Calculated properties

anti-NiAs-type NbN was studied in DFT-PBE (remark: doubtful: it includes the strain energy of another functional's geometry), where its enthalpy of formation equals -1.11 eV/atom. In experiments on NbN (phase not stated), the formation enthalpy is -59 kcal/mol, or -1.28 eV/atom (298 K). Within MACE-MPA-0 (machine-learned potential), CoPdPt2Ge2Si2 in I4mm is found to have an enthalpy of formation of -0.36 eV/atom.